Computed values

cubic SrZrFe$_{4}$ in #216, spin-paired calculation
functional: TPSS
remark: doubtful: it includes the strain energy of another functional's geometry
energy difference E − E(FM start): 291.9 meV per Fe atom

Fe2PtPd in P4/mmm, no spin
functional: PBEsol
remark: doubtful: it includes the strain energy of another functional's geometry
energy difference E − E(FM start): 624.8 meV per Fe atom